Simulation summary

We ran HISS on an In dangling bond (backed by two P and one O) with added H near the interface of Al2O3 on In-terminated InP(001) (0.4 Å beneath interface 1 in InP, upper cation-terminated (001) InP–Al₂O₃ interface) (remark: one site in one model; shallow levels aren't counted; a lower structure may be missing) and found that its stable charge across the gap of InP is 0.00 e.